Simulation summary

At the BEEF-vdW level, Al4Nb3Ni16Ta [P-43m] (remark: doubtful: it includes the strain energy of another functional's geometry) shows an enthalpy of mixing ΔH_mix from the F-43m end members NbNi4Al and TaNi4Al of -0.352 meV atom⁻¹.